First-principles data

## SbGaO2S [P4mm]
PBEsol results
low-frequency dielectric constant: 87.8

## RbOsF6 [R-3], on the lattice of KOsF6
HSE06 results
average distance from each atom to its closest neighbor: 2.013 Å
average nearest-neighbor distance at the 12-coordinate Rb site: 3.032 Å

## SnHgPb₃Te₅ [R3m]
SG4 results
E_f: -0.27 eV atom⁻¹

## Sr2Cu3Ge [R-3m]
PBEsol results
atomic volume: 19.1 Å³ per atom

## In2AlN3 [I-4m2]
M06-HF results
calculated energy band gap: 7.81 eV

## PdFrH [Cmcm]
HSE06 results
bulk modulus B_0: 16 GPa

## LaSb₂O₄I [P4/mmm]
DD-r2SCANH+SOC results
calculated smallest valence-to-conduction band gap at the same k-point: 1.722 eV

## AlTa₂ZrC₂ [P6₃/mmc]
PET-OMAD-S (machine-learned potential) results
atomic volume: 13.7 Å³ per atom